Calculated properties

Formula	Space group	Case	Theory	Result
Mg2SnSiN4	I-4	neutral Si interstitial, 32-atom cell	DFT (PBEsol)	largest displacement of a host atom 0.731 Å
SnGeSb₂Se₂Te₃	Cm	(010) surface, 5.9 Å film	DFT (PBEsol)	ionization potential (IP) 4.47 eV